Simulation summary

SiO2, recoiling Si atom, α-quartz structure, bonded to 4 O, 180-atom cell at 0 K, kicked about 3° off [10-10], 50° from pointing at a bonded neighbour, on a line that passes 1.0 Å from the O atom 4.0 Å ahead, one trajectory after a recoil of 35.7 eV
functional: RPBE on r2SCAN geometries
remark: not checked against measurements
max. PE over trajectory frames (perfect lattice taken as zero): 24.93 eV